First-principles data

| compound | system | functional | remark | result |
|---|---|---|---|---|
| bare rutile TiO2(110) | ordered monolayer of the carboxylic acid C12H25NO2 (R-COOH → RCOO* + H*, R = 11-aminoundecyl, H* on a surface anion) | r²SCAN+rVV10 on rev-vdW-DF2 geometries | not checked against measurements; sensitive to the slab's thickness; a small difference, which magnifies errors; at one density or more, not every molecule is bonded to the surface; at one density or more, protons moved, so the layer isn't quite the equation's product | differential reaction energy per molecule from 3.49 to 5.23 molecules/nm² (negative = favorable) -1.8 eV |
| clean (0001) facet of α-phase Al2O3 | ordered monolayer of the thiol C18H38S (R-SH → RS* + H*, R = octadecyl, H* on a surface anion) | r²SCAN+rVV10 on rev-vdW-DF2 geometries | not checked against measurements; a small difference, which magnifies errors | differential reaction energy per molecule from 2.56 to 3.41 molecules/nm² (negative = favorable) -3.1 eV; differential reaction energy per molecule from 3.41 to 5.11 molecules/nm² (negative = favorable) -2.7 eV |
| unmodified gold (111) | ordered monolayer of the alkyne C8H6 (R-C≡CH → RCC* + ½ H2, R = phenyl) | BEEF-vdW on rev-vdW-DF2 geometries | not checked against measurements; without the herringbone reconstruction; a small difference, which magnifies errors | differential reaction energy per molecule from 3.43 to 3.92 molecules/nm² (negative = favorable) 0.6 eV; differential reaction energy per molecule from 3.92 to 4.58 molecules/nm² (negative = favorable) 0.0 eV |
| bare Ta(110) | ordered monolayer of the thiol C6HF5S (R-SH → RS* + ½ H2, R = pentafluorophenyl) | optB88-vdW on rev-vdW-DF2 geometries | not checked against measurements; a small difference, which magnifies errors; at one density or more, a packing with broken molecules is lower, so the layer may not last; at one density or more, a ring has leant over, and binds through its carbons | differential reaction energy per molecule from 3.26 to 3.72 molecules/nm² (negative = favorable) -1.4 eV |
| bare Pt(111) | ordered monolayer of the phosphonic acid C4H11O3P (R-PO(OH)2 → RPO3H* + ½ H2, R = butyl) | r²SCAN+rVV10 on rev-vdW-DF2 geometries | not checked against measurements; a small difference, which magnifies errors; at one density or more, includes a rearrangement of the surface | differential reaction energy per molecule from 4.28 to 5.00 molecules/nm² (negative = favorable) -1.6 eV |